Computed values

Calculations on trigonal Sc2AlF9 (P-3m1, #164) with DFT-PBEsol yield a v_t (polycrystal) of 4.284 km s⁻¹ and a Debye temperature (elastic) of 582.0 K.
With HSEsol, we obtain for rhombohedral Ge9Sn5 (R3m, #160) a calculated energy gap of 0.00 eV.